Computed values

alpha-SnO (P4/nmm, #129), substitutional copper on the tin site (Cu_Sn) by r²SCAN+rVV10 => nearest-neighbour distance d_NN of Cu (neighbour: O), charge 0 1.99 Å, magnitude of the Cu displacement from its lattice site for defect charge 0 0.77 Å
ferroelectric orthorhombic HfO2, interstitial copper atom (Cu_i) by HSE06 => nearest-neighbour distance d_NN of Cu (neighbour: O), charge +3 1.78 Å, nearest-neighbour distance d_NN of Cu (neighbour: O), charge +2 1.84 Å, nearest-neighbour distance d_NN of Cu (neighbour: O), charge +1 1.88 Å, nearest-neighbour distance d_NN of Cu (neighbour: O), charge -1 2.01 Å